Relaxed structures from a DFT study of Na on Ga's site at the threading edge (a-type) dislocation in GaN (P63mc)

They can include metastable forms and reference structures, such as a clean host or a free molecule. Learned potentials proposed many of the starting structures, and made any amorphous part.

The defect in the dipole's cell (Ga339N340Na, net moment 2 μB), relaxed in r2SCAN:
680
Lattice="27.1075 0 -0.0001 1.6682 27.6389 -0.0003 0 0 10.3674" pbc="T T T"
Ga 19.438 0.187 0.003
Ga 22.794 0.179 0.001
Ga 26.204 0.347 0.003
Ga 16.032 0.361 0.003
Ga 2.508 0.537 0.002
Ga 12.645 0.546 0.001
Ga 5.905 0.698 0.001
Ga 9.264 0.704 0.001
Ga 24.446 2.936 -0.001
Ga 0.712 3.085 0
Ga 4.13 3.285 0
Ga 7.592 3.468 0
Ga 27.406 8.514 -0.001
Ga 25.775 11.241 -0.001
Ga 22.728 16.646 0.002
Ga 4.574 17.332 -0.001
Ga 10.729 17.375 -0.001
Ga 24.076 19.592 0.004
Ga 18.437 19.784 0.008
Ga 2.959 20.045 0
Ga 15.412 19.978 0.001
Ga 6.073 20.149 0
Ga 12.328 20.111 0
Ga 9.206 20.17 0
Ga 24.912 22.454 0.002
Ga 17.303 22.641 0.002
Ga 28.215 22.686 0.003
Ga 4.369 22.838 -0.001
Ga 7.612 22.909 -0.001
Ga 10.843 22.897 -0.001
Ga 22.787 25.025 0.012
Ga 26.267 25.239 0.006
Ga 19.264 25.26 0.007
Ga 2.57 25.44 0.002
Ga 15.891 25.423 0
Ga 5.928 25.587 0
Ga 9.243 25.638 0
Ga 12.551 25.578 -0.001
Ga 21.295 19.247 0.114
Ga 20.383 22.574 0.092
N 21.163 8.386 1.947
N 24.296 8.409 1.947
N 18.039 8.452 1.947
N 27.408 8.524 1.946
N 14.948 8.598 1.945
N 3.339 8.738 1.938
N 11.935 8.815 1.933
N 6.167 9.145 1.892
N 9.121 9.198 1.884
N 19.652 11.207 1.939
N 22.713 11.172 1.939
N 16.62 11.349 1.94
N 25.765 11.257 1.939
N 1.662 11.461 1.937
N 13.63 11.558 1.937
N 4.594 11.773 1.923
N 10.696 11.834 1.92
N 7.638 11.924 1.917
N 21.197 13.957 1.929
N 24.222 13.985 1.93
N 18.189 14.094 1.934
N 27.212 14.187 1.934
N 15.211 14.316 1.937
N 3.069 14.459 1.933
N 12.234 14.534 1.933
N 6.106 14.626 1.931
N 9.187 14.65 1.931
N 22.719 16.704 1.919
N 19.731 16.812 1.924
N 25.683 16.891 1.927
N 16.779 17.074 1.937
N 1.536 17.17 1.936
N 4.569 17.345 1.938
N 13.782 17.267 1.939
N 7.649 17.416 1.939
N 10.734 17.388 1.939
N 21.289 19.535 1.907
N 24.145 19.542 1.888
N 18.415 19.816 1.935
N 27.042 19.874 1.932
N 15.402 19.994 1.941
N 2.974 20.052 1.941
N 12.326 20.119 1.944
N 6.078 20.152 1.944
N 9.207 20.174 1.945
N 20.501 22.485 1.927
N 25.052 22.501 1.921
N 22.786 0.146 1.971
N 19.438 0.156 1.971
N 16.033 0.333 1.966
N 26.199 0.309 1.966
N 2.506 0.503 1.965
N 12.646 0.517 1.965
N 5.904 0.676 1.97
N 9.263 0.684 1.97
N 17.813 2.93 1.964
N 21.126 2.873 1.963
N 24.442 2.91 1.964
N 0.71 3.052 1.964
N 14.447 3.088 1.962
N 4.129 3.25 1.968
N 11.045 3.285 1.967
N 7.59 3.458 1.981
N 19.517 5.631 1.957
N 22.767 5.616 1.957
N 16.253 5.723 1.958
N 26.038 5.681 1.959
N 2.258 5.835 1.963
N 12.937 5.894 1.961
N 5.676 6.106 1.974
N 9.524 6.168 1.971
N 17.305 22.629 1.954
N 28.236 22.672 1.955
N 4.377 22.826 1.953
N 14.068 22.797 1.953
N 7.614 22.9 1.953
N 10.841 22.89 1.954
N 22.766 24.974 1.987
N 19.265 25.23 1.969
N 26.268 25.202 1.971
N 2.572 25.41 1.962
N 15.89 25.398 1.961
N 5.928 25.566 1.961
N 9.243 25.621 1.962
N 12.55 25.56 1.961
Na 22.667 21.477 2.315
Ga 19.461 2.015 2.592
Ga 22.786 2.005 2.593
Ga 26.159 2.148 2.594
Ga 16.093 2.169 2.593
Ga 2.458 2.338 2.597
Ga 12.706 2.357 2.595
Ga 5.889 2.53 2.599
Ga 9.29 2.543 2.598
Ga 21.138 4.719 2.591
Ga 17.864 4.776 2.591
Ga 24.415 4.755 2.592
Ga 0.629 4.886 2.593
Ga 14.551 4.924 2.59
Ga 4.02 5.082 2.599
Ga 11.166 5.122 2.595
Ga 7.577 5.319 2.635
Ga 19.58 7.474 2.592
Ga 22.737 7.458 2.592
Ga 25.892 7.52 2.593
Ga 16.442 7.563 2.592
Ga 1.906 7.658 2.595
Ga 13.347 7.714 2.592
Ga 4.937 7.869 2.596
Ga 10.348 7.922 2.591
Ga 21.173 10.222 2.591
Ga 24.264 10.244 2.592
Ga 18.094 10.29 2.591
Ga 15.056 10.44 2.59
Ga 27.33 10.361 2.592
Ga 3.233 10.576 2.589
Ga 12.065 10.652 2.586
Ga 6.152 10.939 2.588
Ga 9.149 10.98 2.585
Ga 19.657 13.035 2.588
Ga 22.717 12.996 2.588
Ga 25.771 13.086 2.588
Ga 16.637 13.186 2.588
Ga 1.666 13.298 2.587
Ga 13.654 13.4 2.586
Ga 4.629 13.585 2.59
Ga 10.682 13.641 2.589
Ga 7.651 13.721 2.589
Ga 21.198 15.772 2.581
Ga 24.248 15.801 2.581
Ga 18.186 15.924 2.583
Ga 27.238 16.017 2.587
Ga 15.221 16.159 2.587
Ga 3.098 16.285 2.589
Ga 6.125 16.442 2.591
Ga 12.226 16.359 2.59
Ga 9.185 16.466 2.59
Ga 22.714 18.53 2.575
Ga 19.794 18.648 2.568
Ga 25.66 18.721 2.58
Ga 16.854 18.917 2.587
Ga 1.501 19.003 2.589
Ga 13.829 19.1 2.589
Ga 4.549 19.172 2.59
Ga 7.647 19.242 2.59
Ga 10.752 19.216 2.59
Ga 18.898 21.613 2.559
Ga 26.668 21.665 2.584
Ga 15.639 21.818 2.58
Ga 2.794 21.873 2.585
Ga 12.428 21.949 2.587
Ga 6.014 21.981 2.588
Ga 9.224 22.005 2.588
Ga 20.918 24.227 2.583
Ga 24.591 24.247 2.612
Ga 17.524 24.455 2.581
Ga 28.035 24.487 2.588
Ga 14.179 24.629 2.587
Ga 4.287 24.655 2.589
Ga 7.597 24.735 2.59
Ga 10.881 24.726 2.589
Ga 22.775 26.874 2.593
Ga 26.199 27.043 2.596
Ga 19.357 27.056 2.591
Ga 2.51 27.239 2.594
Ga 15.965 27.234 2.591
Ga 5.905 27.405 2.593
Ga 12.589 27.403 2.591
Ga 9.252 27.466 2.593
Ga 7.66 8.437 2.717
N 21.139 4.732 4.55
N 17.867 4.79 4.549
N 24.415 4.772 4.55
N 14.56 4.941 4.55
N 19.583 7.472 4.539
N 22.736 7.458 4.54
N 25.886 7.519 4.538
N 16.451 7.557 4.537
N 1.891 7.651 4.533
N 13.37 7.7 4.53
N 4.908 7.845 4.524
N 10.388 7.893 4.518
N 7.667 8.144 4.511
N 21.172 10.21 4.533
N 24.268 10.232 4.533
N 18.089 10.275 4.533
N 27.339 10.344 4.532
N 15.051 10.419 4.531
N 3.245 10.557 4.528
N 12.059 10.631 4.525
N 6.171 10.894 4.506
N 9.137 10.94 4.501
N 19.646 13.012 4.526
N 22.721 12.978 4.525
N 25.788 13.064 4.526
N 16.622 13.164 4.528
N 1.685 13.278 4.528
N 13.639 13.377 4.529
N 4.648 13.56 4.521
N 10.669 13.618 4.52
N 7.654 13.699 4.516
N 21.186 15.733 4.512
N 24.265 15.765 4.512
N 18.168 15.897 4.52
N 27.249 15.999 4.525
N 15.21 16.136 4.53
N 3.111 16.266 4.528
N 12.216 16.34 4.529
N 6.131 16.428 4.527
N 9.182 16.451 4.527
N 22.722 18.423 4.483
N 19.763 18.596 4.496
N 25.645 18.698 4.514
N 16.858 18.896 4.53
N 1.492 18.989 4.532
N 13.83 19.085 4.535
N 4.547 19.163 4.535
N 7.647 19.235 4.536
N 10.751 19.206 4.536
N 18.887 21.602 4.531
N 26.663 21.687 4.547
N 15.648 21.815 4.544
N 2.787 21.88 4.545
N 12.434 21.95 4.545
N 6.011 21.986 4.545
N 9.225 22.008 4.545
N 19.459 2.036 4.558
N 22.789 2.03 4.558
N 16.096 2.193 4.555
N 26.162 2.183 4.555
N 2.46 2.373 4.559
N 12.707 2.385 4.559
N 5.892 2.554 4.568
N 9.29 2.563 4.568
N 0.625 4.911 4.551
N 4.017 5.11 4.56
N 11.173 5.146 4.559
N 7.586 5.329 4.593
N 20.961 24.257 4.554
N 24.598 24.31 4.572
N 17.534 24.476 4.554
N 28.03 24.525 4.554
N 14.183 24.646 4.552
N 4.286 24.677 4.553
N 10.883 24.74 4.552
N 7.597 24.751 4.552
N 22.776 26.902 4.568
N 19.365 27.079 4.559
N 26.204 27.084 4.56
N 2.512 27.276 4.557
N 15.967 27.261 4.556
N 5.908 27.432 4.558
N 12.589 27.426 4.558
N 9.253 27.486 4.558
N 23.457 21.328 4.671
Ga 24.08 19.584 5.143
Ga 19.438 0.186 5.186
Ga 22.793 0.18 5.186
Ga 26.205 0.349 5.187
Ga 16.033 0.359 5.187
Ga 2.509 0.538 5.186
Ga 12.645 0.545 5.184
Ga 5.905 0.698 5.185
Ga 9.264 0.704 5.184
Ga 21.127 2.894 5.183
Ga 24.446 2.937 5.183
Ga 17.811 2.954 5.182
Ga 0.712 3.086 5.183
Ga 14.449 3.114 5.182
Ga 4.13 3.285 5.184
Ga 11.045 3.317 5.181
Ga 7.592 3.468 5.184
Ga 19.519 5.64 5.18
Ga 22.767 5.627 5.18
Ga 16.257 5.732 5.177
Ga 26.036 5.695 5.179
Ga 2.252 5.85 5.176
Ga 12.944 5.903 5.171
Ga 5.678 6.13 5.172
Ga 9.518 6.2 5.167
Ga 18.04 8.443 5.181
Ga 21.163 8.381 5.182
Ga 24.296 8.403 5.182
Ga 27.406 8.514 5.182
Ga 14.954 8.582 5.18
Ga 3.334 8.72 5.182
Ga 11.947 8.792 5.178
Ga 6.204 9.09 5.163
Ga 9.098 9.144 5.157
Ga 19.647 11.19 5.182
Ga 22.715 11.158 5.182
Ga 25.775 11.241 5.182
Ga 16.612 11.329 5.181
Ga 1.674 11.443 5.18
Ga 13.622 11.535 5.178
Ga 4.617 11.745 5.176
Ga 10.68 11.806 5.174
Ga 7.642 11.9 5.173
Ga 21.191 13.929 5.18
Ga 24.235 13.96 5.181
Ga 18.176 14.07 5.18
Ga 27.228 14.17 5.179
Ga 15.197 14.292 5.179
Ga 3.089 14.438 5.18
Ga 12.219 14.512 5.18
Ga 6.116 14.61 5.179
Ga 9.182 14.634 5.179
Ga 22.724 16.642 5.175
Ga 19.721 16.768 5.18
Ga 25.682 16.883 5.175
Ga 16.77 17.051 5.18
Ga 1.543 17.153 5.181
Ga 13.773 17.247 5.182
Ga 4.575 17.332 5.183
Ga 7.65 17.406 5.182
Ga 10.729 17.375 5.183
Ga 18.439 19.786 5.188
Ga 27.006 19.863 5.18
Ga 2.959 20.045 5.184
Ga 15.413 19.978 5.185
Ga 6.074 20.149 5.184
Ga 12.329 20.111 5.184
Ga 9.207 20.17 5.184
Ga 24.922 22.462 5.154
Ga 17.31 22.641 5.187
Ga 28.215 22.689 5.173
Ga 4.369 22.838 5.182
Ga 14.076 22.804 5.182
Ga 7.612 22.909 5.183
Ga 10.844 22.897 5.183
Ga 22.786 25.025 5.199
Ga 26.273 25.246 5.189
Ga 19.267 25.254 5.198
Ga 2.571 25.441 5.185
Ga 15.892 25.422 5.185
Ga 5.928 25.587 5.184
Ga 9.243 25.637 5.184
Ga 12.552 25.578 5.183
Ga 21.298 19.26 5.321
Ga 20.404 22.564 5.297
N 16.034 0.331 7.15
N 2.507 0.504 7.149
N 12.647 0.516 7.149
N 17.812 2.931 7.147
N 21.126 2.874 7.146
N 24.443 2.911 7.147
N 0.711 3.054 7.147
N 14.448 3.087 7.146
N 19.517 5.631 7.14
N 22.767 5.616 7.141
N 16.252 5.723 7.142
N 26.039 5.681 7.142
N 2.258 5.836 7.146
N 12.937 5.893 7.145
N 21.163 8.385 7.131
N 24.297 8.408 7.131
N 18.038 8.451 7.131
N 27.409 8.523 7.129
N 14.948 8.598 7.128
N 3.339 8.739 7.122
N 11.935 8.815 7.117
N 6.167 9.146 7.075
N 9.121 9.199 7.068
N 19.651 11.204 7.123
N 22.712 11.169 7.122
N 16.62 11.349 7.123
N 25.765 11.255 7.122
N 1.661 11.462 7.121
N 13.63 11.558 7.12
N 4.594 11.774 7.107
N 10.696 11.834 7.104
N 7.638 11.925 7.1
N 21.194 13.948 7.112
N 24.223 13.977 7.113
N 18.189 14.094 7.117
N 27.21 14.188 7.118
N 15.211 14.316 7.121
N 3.067 14.461 7.117
N 12.234 14.535 7.117
N 6.105 14.627 7.115
N 9.186 14.65 7.115
N 22.715 16.673 7.093
N 19.733 16.811 7.107
N 25.672 16.891 7.107
N 16.779 17.074 7.121
N 1.529 17.173 7.12
N 4.565 17.346 7.122
N 13.782 17.267 7.123
N 7.647 17.416 7.122
N 10.734 17.388 7.123
N 21.302 19.539 7.115
N 24.105 19.552 7.077
N 18.415 19.815 7.116
N 27.02 19.878 7.116
N 15.402 19.994 7.125
N 2.965 20.055 7.125
N 12.325 20.119 7.128
N 6.075 20.152 7.128
N 9.206 20.174 7.129
N 20.511 22.473 7.123
N 24.96 22.475 7.128
N 17.308 22.626 7.138
N 28.237 22.686 7.129
N 4.376 22.828 7.136
N 14.069 22.797 7.137
N 7.613 22.9 7.137
N 10.841 22.89 7.137
N 2.574 25.413 7.145
N 15.892 25.397 7.146
N 5.928 25.566 7.145
N 9.243 25.62 7.146
N 12.551 25.56 7.145
N 22.788 0.149 7.155
N 19.438 0.159 7.155
N 26.202 0.313 7.15
N 5.905 0.676 7.153
N 9.263 0.684 7.153
N 4.13 3.251 7.152
N 11.045 3.285 7.151
N 7.591 3.458 7.165
N 5.676 6.106 7.158
N 9.524 6.168 7.155
N 22.773 24.987 7.17
N 19.274 25.223 7.157
N 26.272 25.211 7.153
Ga 22.69 18.471 7.75
Ga 18.907 21.61 7.742
Ga 19.46 2.016 7.776
Ga 22.786 2.007 7.776
Ga 16.094 2.168 7.776
Ga 26.161 2.15 7.778
Ga 2.459 2.339 7.78
Ga 12.706 2.357 7.778
Ga 5.89 2.53 7.783
Ga 9.29 2.542 7.782
Ga 21.138 4.72 7.775
Ga 17.864 4.776 7.774
Ga 24.415 4.755 7.775
Ga 0.63 4.887 7.777
Ga 14.551 4.923 7.774
Ga 4.02 5.082 7.782
Ga 11.166 5.122 7.779
Ga 7.578 5.319 7.819
Ga 19.58 7.473 7.776
Ga 22.737 7.458 7.776
Ga 25.892 7.52 7.777
Ga 16.441 7.563 7.775
Ga 1.907 7.658 7.778
Ga 13.347 7.714 7.776
Ga 4.937 7.869 7.779
Ga 10.348 7.922 7.775
Ga 21.173 10.22 7.775
Ga 24.264 10.242 7.775
Ga 18.093 10.289 7.775
Ga 15.055 10.44 7.774
Ga 27.331 10.36 7.776
Ga 3.233 10.577 7.773
Ga 12.064 10.652 7.77
Ga 6.152 10.94 7.772
Ga 9.148 10.981 7.769
Ga 19.655 13.03 7.772
Ga 22.717 12.992 7.771
Ga 25.772 13.082 7.772
Ga 16.636 13.186 7.771
Ga 1.664 13.3 7.771
Ga 13.653 13.4 7.77
Ga 4.628 13.586 7.773
Ga 10.682 13.641 7.772
Ga 7.65 13.721 7.772
Ga 21.192 15.759 7.765
Ga 24.247 15.788 7.768
Ga 18.186 15.924 7.766
Ga 27.233 16.018 7.77
Ga 15.221 16.159 7.77
Ga 3.094 16.287 7.773
Ga 6.122 16.444 7.774
Ga 12.226 16.359 7.773
Ga 9.184 16.466 7.774
Ga 19.793 18.651 7.752
Ga 25.656 18.702 7.767
Ga 16.854 18.918 7.77
Ga 1.492 19.006 7.774
Ga 13.829 19.1 7.773
Ga 4.544 19.173 7.774
Ga 7.645 19.242 7.774
Ga 10.752 19.216 7.774
Ga 26.71 21.686 7.768
Ga 15.641 21.818 7.763
Ga 2.796 21.877 7.771
Ga 12.429 21.949 7.77
Ga 6.013 21.981 7.772
Ga 9.223 22.005 7.772
Ga 20.948 24.202 7.768
Ga 24.603 24.277 7.783
Ga 17.531 24.453 7.763
Ga 28.037 24.5 7.776
Ga 14.18 24.629 7.77
Ga 4.288 24.656 7.773
Ga 7.597 24.735 7.774
Ga 10.881 24.725 7.773
Ga 22.773 26.879 7.777
Ga 26.203 27.047 7.778
Ga 19.361 27.05 7.773
Ga 2.512 27.242 7.778
Ga 15.966 27.232 7.774
Ga 5.906 27.406 7.777
Ga 12.59 27.403 7.775
Ga 9.252 27.465 7.776
Ga 7.659 8.437 7.9
Ga 23.745 21.215 7.886
N 19.459 2.036 9.742
N 22.789 2.03 9.742
N 16.095 2.194 9.738
N 26.162 2.181 9.74
N 2.46 2.373 9.743
N 12.707 2.385 9.742
N 21.139 4.732 9.733
N 17.867 4.79 9.733
N 24.415 4.772 9.734
N 0.625 4.91 9.735
N 14.559 4.941 9.733
N 4.017 5.11 9.744
N 11.173 5.146 9.742
N 19.583 7.472 9.723
N 22.736 7.458 9.723
N 25.886 7.519 9.722
N 16.451 7.557 9.72
N 1.891 7.651 9.717
N 13.37 7.7 9.714
N 4.908 7.845 9.708
N 10.388 7.893 9.702
N 7.667 8.144 9.695
N 21.172 10.21 9.717
N 24.268 10.232 9.717
N 18.089 10.275 9.717
N 27.339 10.344 9.716
N 15.051 10.419 9.715
N 3.245 10.557 9.712
N 12.059 10.631 9.709
N 6.171 10.894 9.69
N 9.137 10.94 9.685
N 19.647 13.013 9.71
N 22.721 12.978 9.709
N 25.788 13.064 9.71
N 16.621 13.163 9.712
N 1.684 13.278 9.712
N 13.639 13.377 9.712
N 4.648 13.56 9.705
N 10.669 13.618 9.704
N 7.654 13.699 9.7
N 21.19 15.736 9.699
N 24.266 15.766 9.699
N 18.166 15.894 9.703
N 27.247 16 9.708
N 15.209 16.136 9.714
N 3.11 16.265 9.711
N 12.215 16.34 9.713
N 6.131 16.428 9.711
N 9.182 16.451 9.711
N 22.732 18.421 9.66
N 19.752 18.589 9.677
N 25.641 18.7 9.691
N 16.856 18.896 9.714
N 1.492 18.988 9.714
N 13.829 19.085 9.719
N 4.547 19.163 9.718
N 7.646 19.235 9.719
N 10.751 19.206 9.72
N 23.511 21.311 9.727
N 18.878 21.6 9.715
N 26.672 21.687 9.721
N 15.644 21.815 9.727
N 2.787 21.881 9.729
N 12.433 21.95 9.729
N 6.011 21.986 9.728
N 9.224 22.008 9.728
N 20.96 24.262 9.738
N 24.594 24.307 9.75
N 17.533 24.476 9.738
N 28.029 24.522 9.741
N 14.183 24.646 9.736
N 4.286 24.677 9.736
N 10.883 24.74 9.735
N 7.597 24.751 9.735
N 19.364 27.083 9.741
N 26.204 27.081 9.744
N 2.512 27.276 9.741
N 15.966 27.261 9.74
N 5.908 27.432 9.742
N 12.589 27.426 9.741
N 9.253 27.487 9.742
N 5.892 2.554 9.752
N 9.29 2.563 9.751
N 7.585 5.329 9.776
N 22.775 26.903 9.753
Ga 6.204 9.089 10.346
Ga 9.098 9.144 10.341
Ga 21.127 2.894 10.366
Ga 17.811 2.954 10.366
Ga 14.449 3.115 10.365
Ga 11.045 3.317 10.365
Ga 19.519 5.64 10.364
Ga 22.767 5.627 10.364
Ga 16.257 5.733 10.361
Ga 26.036 5.695 10.363
Ga 2.252 5.85 10.359
Ga 12.944 5.903 10.355
Ga 5.678 6.13 10.355
Ga 9.518 6.2 10.351
Ga 18.04 8.443 10.365
Ga 21.163 8.381 10.365
Ga 24.296 8.404 10.366
Ga 14.954 8.582 10.364
Ga 3.334 8.72 10.366
Ga 11.947 8.792 10.362
Ga 19.647 11.19 10.366
Ga 22.715 11.158 10.366
Ga 16.612 11.329 10.364
Ga 1.674 11.443 10.364
Ga 13.622 11.535 10.362
Ga 4.617 11.745 10.359
Ga 10.68 11.806 10.358
Ga 7.642 11.9 10.357
Ga 21.192 13.93 10.365
Ga 24.236 13.961 10.365
Ga 18.175 14.069 10.364
Ga 27.227 14.171 10.363
Ga 15.197 14.292 10.362
Ga 3.089 14.438 10.363
Ga 12.219 14.512 10.363
Ga 6.115 14.61 10.363
Ga 9.182 14.634 10.363
Ga 19.719 16.763 10.364
Ga 25.683 16.889 10.363
Ga 16.769 17.051 10.364
Ga 1.543 17.153 10.365
Ga 13.773 17.247 10.366
Ga 7.649 17.406 10.366
Ga 27.005 19.861 10.364
Ga 14.074 22.804 10.366
